First-principles data

We ran r2SCAN on diffusion of interstitial phosphorus in GaAs (space group F-43m) (zinc-blende, q = -1) and found that its migration barrier (in all three dimensions) is 0.88 eV.
When O vacancy in KZn2(BO3)Cl2 (space group R32) is calculated with HSE06 (remark: further charges may be stable), the transition level above valence band (+2/0) is 2.35 eV and the transition level below conduction band (+2/0) is 3.24 eV.